DFT-PBEsol gives Mg3Hg5S7Se in P3m1 a formation energy of -0.7 eV/atom.
SCAN predicts that ZrTa2NbN4 in P3m1 (remark: doubtful: it includes the strain energy of another functional's geometry) has a formation energy of -1.0 eV/atom.
DFT (LDA) predicts that Na2CoGaO4 in P-3m1 (remark: doubtful: it includes the strain energy of another functional's geometry) has a formation energy of -1.8 eV/atom.
rev-vdW-DF2 gives MoSnTe4 in P3m1 a formation energy of 0.0 eV/atom.